* t-phase ZrO$_{2}$ (space group P42/nmc) with 6.25 cation% Sc and 3.12 cation% W, zero stress, one Zr$_{29}$Sc$_{2}$WO$_{64}$ special quasirandom structure (SQS): r2SCAN+rVV10 ECN(Sc) 6.4, average bond distance of Sc to its bonded neighbors 2.162 Å, ECN(Zr) 6.7, average bond distance of Zr to its bonded neighbors 2.154 Å, ECN(W) 4.1, average bond distance of W to its bonded neighbors 1.827 Å
* 16-formula-unit rock-salt MgO supercell with 2 Sc_Mg and 2 N_O, lowest arrangement found, stress-free, space group Fmmm: r2SCAN+rVV10 (remark: not checked against measurements) effective co-ordination number of scandium 5.9, maximum displacement of scandium atoms from their ideal sites 0.04 Å, maximum displacement of nitrogen atoms from their ideal sites 0.02 Å, maximum displacement of oxygen atoms from their ideal sites 0.05 Å
* Sc:HfO$_{2}$ in the antipolar Pbca phase, 12.5 cation% Sc, with compensating V_O on 3.12% of O sites, film constrained in plane to the (111) net of the polar phase, biaxially strained by +2%, own lowest-energy orientation, alloy modeled by one Hf$_{28}$Sc$_{4}$O$_{62}$ SQS: r2SCAN+rVV10 ECN(Sc) 6.3, average bond distance of Sc to its bonded neighbors 2.152 Å, ECN(Hf) 6.5, average bond distance of Hf to its bonded neighbors 2.134 Å, ECN(O) 3.4, average bond distance of O to its bonded neighbors 2.136 Å
* Sc:HfO$_{2}$ in the antipolar Pbca phase, 6.25 cation% Sc, with compensating V_O on 1.56% of O sites, film constrained in plane to the (111) net of the polar phase, biaxially strained by +3%, own lowest-energy orientation, alloy modeled by one Hf$_{30}$Sc$_{2}$O$_{63}$ SQS: r2SCAN+rVV10 ECN(Sc) 6.2, average bond distance of Sc to its bonded neighbors 2.165 Å, ECN(Hf) 6.7, average bond distance of Hf to its bonded neighbors 2.149 Å, ECN(O) 3.4, average bond distance of O to its bonded neighbors 2.150 Å